Task: estimate the MACE-MPA-0 (machine-learned potential) result for tetragonal ordered FeGa0.2Al0.8 in P4/mmm.
Answer: volume 11.8 Å^3/atom

Q: What does r2SCAN+SOC give for rhombohedral AlZnAg2Y4 (10-10) in R-3m (7.3 Å slab)?
A: The mean density of states in a window of roughly ±0.2 eV centred on E_F is 0.906 states/eV per atom.

Q: What does r2SCAN+rVV10 give for Pb replacing Mn (Pb_Mn) in orthorhombic Mn2Sr2O5 in Pbam (substituted fraction x = 1/8) (remark: not the ground state)?
A: The M_tot per cell is 27 μB and the maximum spin magnetic moment on a single atom is 3.327 μB.

Task: estimate the LDA result for orthorhombic InPS3 in Immm (remark: doubtful: it includes the strain energy of another functional's geometry).
Answer: ΔE_f -0.28 eV per atom